We ran SevenNet-0 (machine-learned potential) on ScYAl$_2$O$_6$ (space group R3) and found that its lowest optical phonon frequency at Γ (imaginary shown as negative) is 146.9 cm-1.

We ran PBE+D3(BJ) on Ga$_2$TeSe (space group P$\bar{3}$m1) (-3.6% strain along [0001], no Poisson relaxation) and found that its lowest optical phonon frequency at Γ (imaginary shown as negative) is 26.13 cm-1.

In the lab, unstrained HfO2 (phase not stated) shows an electronic permittivity of 4 (refractive index squared). When t-HfO$_2$ (-0.5% axial strain in the [001] direction) is calculated with DFT-PBE, the lowest optical phonon frequency at Γ (imaginary shown as negative) is 47.23 cm-1 and the average high-frequency dielectric constant is 5.034.

We ran SevenNet-l3i5 (machine-learned potential) on Ba$_4$Mg$_2$P$_3$Cl$_3$ (space group C2/m) and found that its lowest optical phonon frequency at Γ (imaginary shown as negative) is -37.29 cm-1.